Computed values

* BaNdFe2O5 in Pmma, No. 51: r2SCAN+U (remark: 4f levels left out; 4f moments left out) rate of change of the band gap with pressure -23.0 meV/GPa, computed derivative of the band gap with respect to ln V 3.05 eV, computed derivative of the smallest direct gap with respect to ln V 3.20 eV, log-log slope of magnetic moment versus volume 0.17, bulk modulus B 133 GPa
* Mg2HfO4 in Fd-3m: DFT (r2SCAN) rate of change of the band gap with pressure 32.5 meV/GPa, computed derivative of the band gap with respect to ln V -5.13 eV, computed derivative of the smallest direct gap with respect to ln V -6.24 eV, bulk modulus B 158 GPa